DFT results

With GAM, we obtain for VSnO4 (space group I41md) (remark: doubtful: the cell and its end members may not have kept one structure) an alloy formation enthalpy from the P42/mnm parent compounds SnO2 and VO2 of 68.00 meV atom⁻¹.